| compound | symmetry | case | method | theoretical band gap [eV] |
|---|---|---|---|---|
| GdNi₄In | F-43m | on the lattice of UNi4In | PBEsol+U | 0.00 |